Calculated properties

With DFT-HSE06, we obtain for a single oxygen vacancy flanked by 2 N that substitute for 2 O, near the interface of amorphous HfO₂ on amorphous InGaZn₄O₇ (0.2 Å into the amorphous HfO2 from interface 1) (remark: one site in one model; one charge is only metastable; the glass itself may hold the carrier; the defect moves or rebonds away from this site; its depth differs with its charge; this method missed its lab check) an E_t − E_v (+1/0), a-InGaZn₄O₇ of 2.50 eV.